Simulation summary

- chalcopyrite silver gallium ditelluride: the RPA on a second structure type (on r2SCAN's orbitals) random phase approximation (RPA) energy difference, α-NaFeO2-type minus given structure 196 meV/atom, abs(ΔE_RPA) relative to the alpha-NaFeO2-type phase 196 meV/atom
- Zn2PI (space group I-42d, tetragonal): the RPA on a second structure type (on r2SCAN's orbitals) random phase approximation (RPA) energy difference, α-NaFeO2-type minus given structure 266 meV/atom, abs(ΔE_RPA) relative to the alpha-NaFeO2-type phase 266 meV/atom
- chalcopyrite-type zinc tin diphosphide: the RPA on a second structure type (on r2SCAN's orbitals) random phase approximation (RPA) energy difference, α-NaFeO2-type minus given structure 320 meV/atom, abs(ΔE_RPA) relative to the alpha-NaFeO2-type phase 320 meV/atom
- chalcopyrite LiInTe2 (space group I-42d): the RPA on a second structure type (on r2SCAN's orbitals) random phase approximation (RPA) energy difference, α-NaFeO2-type minus given structure 108 meV/atom, abs(ΔE_RPA) relative to the alpha-NaFeO2-type phase 108 meV/atom
- chalcopyrite copper indium selenide (space group I-42d, tetragonal): the RPA on a second structure type (on r2SCAN's orbitals) random phase approximation (RPA) energy difference, α-NaFeO2-type minus given structure 151 meV/atom, abs(ΔE_RPA) relative to the alpha-NaFeO2-type phase 151 meV/atom
- chalcopyrite AgInSe2 (space group I-42d): the RPA on a second structure type (on r2SCAN's orbitals) random phase approximation (RPA) energy difference, α-NaFeO2-type minus given structure 56 meV/atom, abs(ΔE_RPA) relative to the alpha-NaFeO2-type phase 56 meV/atom
- CdSiP2 (space group I-42d): the RPA on a second structure type (on r2SCAN's orbitals) random phase approximation (RPA) energy difference, α-NaFeO2-type minus given structure 316 meV/atom, abs(ΔE_RPA) relative to the alpha-NaFeO2-type phase 316 meV/atom
- chalcopyrite lithium aluminum ditelluride: the RPA on a second structure type (on r2SCAN's orbitals) random phase approximation (RPA) energy difference, α-NaFeO2-type minus given structure 122 meV/atom, abs(ΔE_RPA) relative to the alpha-NaFeO2-type phase 122 meV/atom